Task: estimate the r2SCAN meta-GGA result for Ga3PAsSb (P3m1, no. 156) (25% unlike-species pairs, P3m1 ordering).
Answer: ΔE relative to the P3m1 ordered structure (33% unlike pairs) -0.065 meV/atom

Task: estimate the r2SCAN meta-GGA result for InAlBAs3 (Pm, no. 6) (56% unlike-species pairs, Pm ordering).
Answer: ΔE relative to the P3m1 ordered structure (33% unlike pairs) -48.53 meV/atom